InGa2AlSb4 (No. 121) by HSE06 => calculated energy gap 0.81 eV